We ran r²SCAN on intermetallic Sc4RuAl (space group #216) and found that its ⟨V_Bader⟩(Sc) is 14.7 Å^3, its ⟨V_Bader⟩(Ru) is 34.1 Å^3 and its ⟨V_Bader⟩(Al) is 30.1 Å^3.
When Ba2SrPoO6 (space group R-3) is calculated with r²SCAN, the ⟨V_Bader⟩(Ba) is 24.6 Å^3, the ⟨V_Bader⟩(Sr) is 15.6 Å^3, the ⟨V_Bader⟩(Po) is 11.5 Å^3 and the ⟨V_Bader⟩(O) is 15.4 Å^3.
We ran r²SCAN on yttrium manganese iridium silicide (YMnIrSi2) (space group #119) and found that its ⟨V_Bader⟩(Y) is 14.6 Å^3, its ⟨V_Bader⟩(Mn) is 11.9 Å^3, its ⟨V_Bader⟩(Ir) is 23.3 Å^3 and its ⟨V_Bader⟩(Si) is 15.9 Å^3.
We ran r²SCAN+U on potassium lead chromium fluoride (KPbCr2F9) (space group #62) and found that its ⟨V_Bader⟩(K) is 19.7 Å^3, its ⟨V_Bader⟩(Pb) is 20.3 Å^3, its ⟨V_Bader⟩(Cr) is 7.4 Å^3 and its ⟨V_Bader⟩(F) is 14.2 Å^3.